Simulation summary

## gaseous POF, name: fluorooxophosphorus
ωB97M-V//ωB97X-D3(BJ) results
contribution of phosphorus 3p atomic orbitals to the molecular orbital holding the excess electron in the relaxed anion: 68 %
contribution of oxygen 2p atomic orbitals to the molecular orbital holding the excess electron in the relaxed anion: 22 %
contribution of fluorine 2p atomic orbitals to the molecular orbital holding the excess electron in the relaxed anion: 4 %
excess-electron orbital weight outside the occupied free-atom shells (relaxed anion): 6 %
rms radius of the anion orbital holding the extra electron after geometry relaxation: 1.8 Å

## gaseous PFBr2, name: dibromofluorophosphine
ωB97M-V//ωB97X-D3(BJ) results
contribution of phosphorus 3p atomic orbitals to the molecular orbital holding the excess electron in the relaxed anion: 71 %
contribution of bromine 4p atomic orbitals to the molecular orbital holding the excess electron in the relaxed anion: 21 %
contribution of fluorine 2p atomic orbitals to the molecular orbital holding the excess electron in the relaxed anion: 6 %
rms radius of the anion orbital holding the extra electron after geometry relaxation: 1.8 Å

## gaseous AuCl(PF3), name: chloro(trifluorophosphine)gold
ωB97M-V//ωB97X-D3(BJ) results
contribution of phosphorus 3p atomic orbitals to the molecular orbital holding the excess electron in the relaxed anion: 55 %
contribution of fluorine 2p atomic orbitals to the molecular orbital holding the excess electron in the relaxed anion: 23 %
contribution of phosphorus 3s atomic orbitals to the molecular orbital holding the excess electron in the relaxed anion: 8 %
contribution of gold 6s atomic orbitals to the molecular orbital holding the excess electron in the relaxed anion: 4 %
excess-electron orbital weight outside the occupied free-atom shells (relaxed anion): 4 %
rms radius of the anion orbital holding the extra electron after geometry relaxation: 1.8 Å

## gaseous PH(OH), name: hydrido(hydroxo)phosphorus
ωB97M-V//ωB97X-D3(BJ) results
contribution of phosphorus 3p atomic orbitals to the molecular orbital holding the excess electron in the relaxed anion: 93 %
rms radius of the anion orbital holding the extra electron after geometry relaxation: 1.7 Å